DFT results

polar orthorhombic (Pca21) ZrO2 with Sc on 6.25% of the cation sites and W on 3.12% of the cation sites (stress-free, one quasi-random Zr29Sc2WO64 cell) was studied in r²SCAN+rVV10, where its average Bader charge per Sc atom equals 2.14 e, its average Bader charge per Zr atom equals 2.69 e, its average Bader charge per W atom equals 3.14 e and its average Bader charge per O atom equals -1.33 e.

Within r²SCAN+rVV10, Sc/V co-doped orthorhombic Pbcn HfO2 with 3.12% Sc and 3.12% V on the cation sites (fully relaxed, single Hf30ScVO64 SQS) is found to have an average Bader charge per Sc atom of 2.14 e, an average Bader charge per Hf atom of 2.74 e, an average Bader charge per V atom of 2.39 e and an average Bader charge per O atom of -1.35 e.

Hf0.5Zr0.5O2:Sc,V (9.38 and 9.38 cat%, respectively) in the monoclinic P21/c phase (fully relaxed, single Hf13Zr13Sc3V3O64 SQS) was studied in r²SCAN+rVV10, where its average Bader charge per Sc atom equals 2.12 e, its average Bader charge per Hf atom equals 2.72 e, its average Bader charge per Zr atom equals 2.68 e, its average Bader charge per V atom equals 2.37 e and its average Bader charge per O atom equals -1.31 e.

P42/nmc-phase HfO2 whose cation sites are 6.25% Sc and whose anion sites are 3.12% H (fully relaxed, single Hf30Sc2O62H2 SQS) was studied in r²SCAN+rVV10, where its average Bader charge per Sc atom equals 2.10 e, its average Bader charge per Hf atom equals 2.73 e, its average Bader charge per O atom equals -1.37 e and its average Bader charge per H atom equals -0.63 e.